First-principles data

## BPSG with an atomic ratio B:P:Si = 3:2:14 (modeled as Si₂₈B₆P₄O₇₅), reaction P=O + NH3 → P(NH2)-OH of one molecule with one P=O bond, at one 1.45 Å bond picked for a low transition state, with the attacked P bonded to O at 1.45, O at 1.56, O at 1.57 and O at 1.58 Å, and the double bond's O to P at 1.45 Å, the 2nd of 2 such, in the product
r2SCAN+rVV10 results
remark: the glass is a bond-switching model
Bader charge of the attacked P: 3.73 e
Bader charge of the double bond's O: -1.37 e
Bader charge of the molecule's N: -1.53 e
Bader charge of the transferred H: 0.63 e

## substitutional Cu on one Si site 5.3 Å below the Si-terminated ZrSi₂(021) surface, axes c < a < b
rev-vdW-DF2 results
remark: this method missed its lab check on pure metals
substitution energy (Cu taken from solid Cu, Si returned to solid Si): 1.01 eV